{"compound": "Ba2RuZnN", "space_group": "P4/mmm", "method": "GAM", "mean density of states in a window of roughly ±0.4 eV centred on EF [states/eV per atom]": 0.576}
{"compound": "Fe3Pd13", "space_group": "Amm2", "system": "neutral Pd vacancy (VPd) (site 5 of 7), 32-atom supercell", "method": "r2SCAN meta-GGA", "mean density of states in a window of roughly ±0.4 eV centred on EF [states/eV per atom]": 0.703, "near-EF spin polarization [%]": -47.20, "net spin magnetisation per cell [μB]": 28.59, "highest spin magnetic moment among all atomic sites [μB]": 3.592}
{"compound": "ordered Mg0.5Zn0.5Ga3", "space_group": "P4/mmm", "system": "Sn substitutional on Ga (SnGa) (next to 8 Ga, 2 Mg and 2 Zn), 1-in-24 replacement", "method": "r²SCAN+rVV10", "mean density of states in a window of roughly ±0.4 eV centred on EF [states/eV per atom]": 0.328}
{"compound": "ordered TiW0.5Mo0.5Se4", "space_group": "Imm2", "system": "Sb substitutional on Se (SbSe) (site 3 of 4), 1-in-16 replacement", "method": "r2SCAN meta-GGA", "mean density of states in a window of roughly ±0.4 eV centred on EF [states/eV per atom]": 0.322}
{"compound": "Nb2MoSe2Te4", "space_group": "P3m1", "system": "Cl substitutional on Se (ClSe) (site 1 of 2), 1-in-8 replacement", "method": "r2SCAN meta-GGA", "remark": "doubtful: the cells may differ in a second way, such as a distortion that only some of them made, so their differences needn't come from the stated change", "mean density of states in a window of roughly ±0.4 eV centred on EF [states/eV per atom]": 0.660}
{"compound": "TiPt9Cu2", "space_group": "P4/mmm", "method": "r2SCAN meta-GGA", "mean density of states in a window of roughly ±0.4 eV centred on EF [states/eV per atom]": 0.843}
{"compound": "ordered Sn0.25Ge0.75", "space_group": "R3m", "system": "P substitutional on Ge (PGe) (next to 4 Ge), 8.33% P doping", "method": "DFT-LDA", "mean density of states in a window of roughly ±0.4 eV centred on EF [states/eV per atom]": 0.167}
{"compound": "La3IrPd2Sn3", "space_group": "P-62m", "system": "neutral La self-interstitial (La_i), 27-atom supercell", "method": "r2SCAN meta-GGA", "mean density of states in a window of roughly ±0.4 eV centred on EF [states/eV per atom]": 0.439}
{"compound": "fluorite-type PtAl2", "method": "HSE12s", "mean density of states in a window of roughly ±0.4 eV centred on EF [states/eV per atom]": 0.340}
{"compound": "IrSn2", "space_group": "Fm-3m", "method": "r²SCAN+D3(BJ)+SOC", "mean density of states in a window of roughly ±0.4 eV centred on EF [states/eV per atom]": 0.384}
{"compound": "TiPt2Ga", "space_group": "Pmmn", "method": "mBEEF", "mean density of states in a window of roughly ±0.4 eV centred on EF [states/eV per atom]": 0.517}
{"compound": "WMo5N6", "space_group": "R32", "system": "neutral Mo vacancy (site 3 of 3), 48-atom cell", "method": "DFT (PBEsol)", "mean density of states in a window of roughly ±0.4 eV centred on EF [states/eV per atom]": 0.487}
{"compound": "In2Ga2N3As", "space_group": "R3m", "method": "HSE06 hybrid DFT", "mean density of states in a window of roughly ±0.4 eV centred on EF [states/eV per atom]": 0.053}
{"compound": "Ba4Ni", "space_group": "Fdd2", "system": "neutral Ba vacancy (VBa) (13-fold site), 30-atom supercell", "method": "DFT (PBEsol)", "mean density of states in a window of roughly ±0.4 eV centred on EF [states/eV per atom]": 1.007}
{"compound": "MgNiP", "space_group": "P4/nmm", "system": "Ca substituting for Mg, 1 in 16", "method": "HSE06 hybrid DFT", "mean density of states in a window of roughly ±0.4 eV centred on EF [states/eV per atom]": 0.355}
{"compound": "YZr2Cu9", "space_group": "R-3m", "system": "neutral Cu vacancy (VCu) (site 2 of 3), 36-atom supercell", "method": "HSE06 hybrid DFT", "mean density of states in a window of roughly ±0.4 eV centred on EF [states/eV per atom]": 0.553}
{"compound": "PtZn3", "space_group": "Pm-3m", "system": "neutral Pt vacancy (VPt), 32-atom supercell", "method": "optB86b-vdW", "mean density of states in a window of roughly ±0.4 eV centred on EF [states/eV per atom]": 0.313}
{"compound": "ordered Ge2.5Si4.5C", "space_group": "Pmm2", "system": "neutral Si vacancy (VSi) (site 6 of 6), 32-atom supercell", "method": "DFT (PBEsol)", "mean density of states in a window of roughly ±0.4 eV centred on EF [states/eV per atom]": 0.198}
{"compound": "A15 W", "system": "substitutional Zn (ZnW) (12-fold site), 1-in-32 replacement", "method": "r2SCAN meta-GGA", "mean density of states in a window of roughly ±0.4 eV centred on EF [states/eV per atom]": 0.410}
{"compound": "Y3Cu8Ga", "space_group": "Cm", "method": "DFT (PBEsol)", "mean density of states in a window of roughly ±0.4 eV centred on EF [states/eV per atom]": 0.544}
{"compound": "BaMgAgGa", "space_group": "R3m", "method": "r²SCAN+D3(BJ)", "mean density of states in a window of roughly ±0.4 eV centred on EF [states/eV per atom]": 0.584}
{"compound": "Sc4Te4Se", "space_group": "C2/m", "system": "P substitutional on Te (PTe) (5-fold site), 1-in-12 replacement", "method": "HSE06 hybrid DFT", "mean density of states in a window of roughly ±0.4 eV centred on EF [states/eV per atom]": 0.333}
{"compound": "Nb9BiS17", "space_group": "R3m", "method": "optB88-vdW", "mean density of states in a window of roughly ±0.4 eV centred on EF [states/eV per atom]": 0.495}
{"compound": "Pt5Al3", "space_group": "Pbam", "system": "Ni substitutional on Al (NiAl) (next to 2 Al and 10 Pt), 1-in-12 replacement", "method": "HSE06 hybrid DFT", "mean density of states in a window of roughly ±0.4 eV centred on EF [states/eV per atom]": 0.220}
{"compound": "Sc6SiS5", "space_group": "C2/m", "system": "In substitutional on Si (InSi), 1-in-4 replacement", "method": "vdW-DF3-opt1", "mean density of states in a window of roughly ±0.4 eV centred on EF [states/eV per atom]": 0.460}
{"compound": "AuCuIn4", "space_group": "P4/mmm", "method": "r2SCAN meta-GGA", "mean density of states in a window of roughly ±0.4 eV centred on EF [states/eV per atom]": 0.297}
{"compound": "SrZn3Sb3", "space_group": "R-3", "method": "HSE12s", "remark": "doubtful", "mean density of states in a window of roughly ±0.4 eV centred on EF [states/eV per atom]": 0.344}
{"compound": "Ti5Nb3CN7", "space_group": "Cm", "method": "HSE06 hybrid DFT", "mean density of states in a window of roughly ±0.4 eV centred on EF [states/eV per atom]": 0.325}
{"compound": "A15 Ti3Pt", "system": "Lu substitutional on Pt (LuPt), 1-in-8 replacement", "method": "HSE06 hybrid DFT", "mean density of states in a window of roughly ±0.4 eV centred on EF [states/eV per atom]": 0.756}
{"compound": "SrIn6Ga2", "space_group": "P4/mmm", "system": "neutral In-on-Sr antisite (InSr), 36-atom supercell", "method": "r²SCAN+D3(BJ)", "mean density of states in a window of roughly ±0.4 eV centred on EF [states/eV per atom]": 0.423}
{"compound": "Cr", "space_group": "Pm-3n", "system": "Pb substituting for Cr (14-fold site), 1 in 32", "method": "rev-vdW-DF2", "mean density of states in a window of roughly ±0.4 eV centred on EF [states/eV per atom]": 0.926}
{"compound": "TiTaAl4", "space_group": "Cmcm", "system": "Sc substituting for Ti, 1 in 6", "method": "DFT (PBEsol)", "mean density of states in a window of roughly ±0.4 eV centred on EF [states/eV per atom]": 0.424}